Calculated properties

Q: What does PBEsol+U give for ordered ZnS0.5Se0.5 (R3m, #160)?
A: The harmonic average of the effective mass of holes over crystal directions is 0.353 m_e.

Task: estimate the LAK result for LaBiAl2O6 (I-42m, #121) (ε_[001] = -1%, uniaxial) (remark: doubtful).
Answer: harmonic average of the effective mass of holes over crystal directions 1.473 m_e

Task: estimate the PBEsol result for GaAl2InO6 (R3) (+2.25% shear strain between [1-100] and [0001]) (remark: doubtful).
Answer: harmonic average of the effective mass of holes over crystal directions 1.798 m_e

Task: estimate the rev-vdW-DF2 result for SnGeO3 (C2/m).
Answer: harmonic average of the effective mass of holes over crystal directions 0.489 m_e

Q: What does mBJ give for MgZnGe2O6 (R3, #146) (ε_[11-20] = +2.4%, uniaxial) (remark: doubtful)?
A: The harmonic average of the effective mass of holes over crystal directions is 2.314 m_e.

Q: What does PBE give for In2GeHfO7 (Cm, #8) ((001) plane strained biaxially by +3%) (remark: doubtful)?
A: The harmonic average of the effective mass of holes over crystal directions is 2.191 m_e.

Task: estimate the LDA+U result for ScCu2InO4 (C2/m) (-4.5% biaxial strain in the (010) plane) (remark: doubtful).
Answer: harmonic average of the effective mass of holes over crystal directions 1.750 m_e

Task: estimate the GLLB-SC result for Sr2HfTiO6 (I4/m, #87) (remark: doubtful).
Answer: harmonic average of the effective mass of holes over crystal directions 2.182 m_e

Task: estimate the r²SCAN result for cubic perovskite CaHfO3 (at 9 gigapascals) (remark: doubtful).
Answer: harmonic average of the effective mass of holes over crystal directions 1.232 m_e

Q: What does r²SCAN give for BaSrHf2O6 (P4/mmm, #123) (ε_[001] = -1%, uniaxial) (remark: doubtful)?
A: The harmonic average of the effective mass of holes over crystal directions is 1.252 m_e.

Task: estimate the PBEsol result for a freestanding sheet of MoSeTe.
Answer: harmonic average of the effective mass of holes over crystal directions 0.815 m_e

Q: What does vdW-DF2 give for K2HgF2Cl2 (I4/mmm, #139)?
A: The harmonic average of the effective mass of holes over crystal directions is 0.722 m_e.

Q: What does GLLB-SC give for ordered Ga0.75Al0.25P (P3m1, #156)?
A: The harmonic average of the effective mass of holes over crystal directions is 0.348 m_e.

Q: What does PBE give for WMoO6 (P4mm) (remark: doubtful: the gap is so narrow that the bands may be inverted)?
A: The harmonic average of the effective mass of holes over crystal directions is 1.677 m_e.

Task: estimate the PBEsol result for ordered Si0.5Ge0.5 (R-3m, #166) ((0001) plane strained biaxially by -0.75%) (remark: doubtful: the gap is so narrow that the bands may be inverted).
Answer: harmonic average of the effective mass of holes over crystal directions 0.108 m_e

Task: estimate the r²SCAN result for C5Si (P3m1) (-0.75% biaxial strain in the (0001) plane).
Answer: harmonic average of the effective mass of holes over crystal directions 0.504 m_e, strain-induced change in total energy 2.229 meV per atom and average in-plane stress (σxx + σyy)/2 (tensile > 0) -6.271 GPa